Computed values

- Nb4CrN5 (I4/m, #87), (100)-oriented surface, thickness t = 10.3 Å: GGA-PBEsol (remark: doubtful) density of electronic states g(E) within roughly 0.2 eV on either side of the Fermi level 0.451 states/eV per atom